{"compound": "cleavage of the Si–Ge bond by aqueous NH2O⁻ in the SiH(GeH3)(OH)-GeH3 cluster model of SiGe", "system": "3 further explicit waters, etchant at 1 mol/L, associative path", "method": "ωB97M-V/SMD//B3LYP-D4", "remark": "this method missed its lab check; the change with temperature is unreliable; ωB97M-V's barriers for Ge and SiGe are far above those from measured etch rates", "activation free energy at 80 °C (largest rise from the reactants or any earlier minimum) [kJ/mol]": 38.8, "per-bond log10 TST rate (rate in s⁻¹) for 1 M etchant at T = 80 °C": 7.1}
{"compound": "the aqueous oxidation of the Si-Si bond of SiH3-SiH3 (a cluster model of silicon) by H2O2", "system": "2 further explicit waters, etchant at 1 mol/L, multistep oxidation", "method": "ωB97M-V/SMD//B3LYP-D4", "remark": "this method missed its lab check; the change with temperature is unreliable", "activation free energy at 80 °C (largest rise from the reactants or any earlier minimum) [kJ/mol]": 126.2, "per-bond log10 TST rate (rate in s⁻¹) for 1 M etchant at T = 80 °C": -5.8}
{"compound": "aqueous reaction of H3PO4 plus H3O⁺ with BF2-OSi(OH)3 (a cluster representing borosilicate glass) that breaks the B-O bond", "system": "3 further explicit waters, etchant at 1 mol/L, its parts already together, associative path", "method": "ωB97M-V/SMD//B3LYP-D4", "remark": "this method missed its lab check; the change with temperature is unreliable", "activation free energy at 80 °C (largest rise from the reactants or any earlier minimum) [kJ/mol]": 50.6, "log₁₀(k_TST/s⁻¹) per bond (80 °C, [preassociated etchant] = 1 M)": 5.4, "activation free energy at 160 °C (largest rise from the reactants or any earlier minimum) [kJ/mol]": 68.2, "log₁₀(k_TST/s⁻¹) per bond (160 °C, [preassociated etchant] = 1 M)": 4.7}
{"compound": "InF2(H2O)–OIn(OH)2(H2O) + H2O (aqueous In–O cleavage, In2O3 cluster model)", "system": "3 further explicit waters, in pure water, hydrolysis", "method": "ωB97M-V/SMD//B3LYP-D4", "remark": "this method missed its lab check; the change with temperature is unreliable; the metal has fewer neighbors than in many solids, so may react far more easily than its film; the metal may hold too few waters; ωB97M-V's barriers on metals are below measured ones; forms with a further bridge, which can be much lower, were left out", "activation free energy at 80 °C (largest rise from the reactants or any earlier minimum) [kJ/mol]": 46.4, "log10(k_Eyring/s⁻¹) per bond at 80 °C in pure water": 6.0, "activation free energy at 160 °C (largest rise from the reactants or any earlier minimum) [kJ/mol]": 48.4, "log10(k_Eyring/s⁻¹) per bond at 160 °C in pure water": 7.1}
{"compound": "the aqueous cleavage of the Ge-H bond of GeH(SiH3)2-H (a cluster model of SiGe) by OH⁻ with N(CH3)4⁺", "system": "3 further explicit waters, etchant at 1 mol/L, its parts already together, direct path with no adduct", "method": "ωB97M-V/SMD//B3LYP-D4", "remark": "this method missed its lab check; the change with temperature is unreliable; rough, as its top isn't a saddle; ωB97M-V's barriers for Ge and SiGe are far above those from measured etch rates", "activation free energy at 80 °C (largest rise from the reactants or any earlier minimum) [kJ/mol]": 133.3, "log₁₀(k_TST/s⁻¹) per bond (80 °C, [preassociated etchant] = 1 M)": -6.9}
{"compound": "cleavage of the Si–O bond by aqueous H2PO4⁻ in the Si(OSiH3)(OH)2-OH cluster model of SiO2", "system": "3 further explicit waters, etchant at 1 mol/L, associative path", "method": "ωB97M-V/SMD//B3LYP-D4", "remark": "this method missed its lab check; the change with temperature is unreliable", "activation free energy at 80 °C (largest rise from the reactants or any earlier minimum) [kJ/mol]": 58.5, "per-bond log10 TST rate (rate in s⁻¹) for 1 M etchant at T = 80 °C": 4.2, "activation free energy at 160 °C (largest rise from the reactants or any earlier minimum) [kJ/mol]": 75.2, "per-bond log10 TST rate (rate in s⁻¹) for 1 M etchant at T = 160 °C": 3.9}
{"compound": "the aqueous oxidation of the Si-Si bond of SiF3-SiH(SiH3)2 (a cluster model of silicon) by HO2⁻", "system": "3 further explicit waters, etchant at 1 mol/L, multistep oxidation", "method": "ωB97M-V/SMD//B3LYP-D4", "remark": "this method missed its lab check; the change with temperature is unreliable; another path, with a much lower barrier, may be taken instead", "activation free energy at 80 °C (largest rise from the reactants or any earlier minimum) [kJ/mol]": 44.1, "per-bond log10 TST rate (rate in s⁻¹) for 1 M etchant at T = 80 °C": 6.3}
{"compound": "the aqueous oxidation of the Si-Si bond of SiH(SiH3)F-SiH3 (a cluster model of silicon) by H2O2 with HCl", "system": "3 further explicit waters, etchant at 1 mol/L, its parts already together, multistep oxidation", "method": "ωB97M-V/SMD//B3LYP-D4", "remark": "this method missed its lab check; the change with temperature is unreliable", "activation free energy at 80 °C (largest rise from the reactants or any earlier minimum) [kJ/mol]": 107.4, "log₁₀(k_TST/s⁻¹) per bond (80 °C, [preassociated etchant] = 1 M)": -3.0}
{"compound": "O-O-bond-conserving cleavage of the Si-N bond of Si(OH)2F-NHSiH3 by anionic HO2⁻ in water (cluster model of silicon nitride)", "system": "3 further explicit waters, etchant at 1 mol/L, associative path", "method": "ωB97M-V/SMD//B3LYP-D4", "remark": "this method missed its lab check; the change with temperature is unreliable; ωB97M-V's Si-N barriers are far below those from measured etch rates", "activation free energy at 80 °C (largest rise from the reactants or any earlier minimum) [kJ/mol]": 38.6, "per-bond log10 TST rate (rate in s⁻¹) for 1 M etchant at T = 80 °C": 7.2}
{"compound": "the aqueous cleavage of the Si-O bond of Si(OSiH3)(OH)F-OSiH3 (a cluster model of SiO2) by HF with HCl", "system": "3 further explicit waters, etchant at 1 mol/L, its parts already together, associative path", "method": "ωB97M-V/SMD//B3LYP-D4", "remark": "this method missed its lab check; the change with temperature is unreliable", "activation free energy at 80 °C (largest rise from the reactants or any earlier minimum) [kJ/mol]": 58.0, "log₁₀(k_TST/s⁻¹) per bond (80 °C, [preassociated etchant] = 1 M)": 4.3}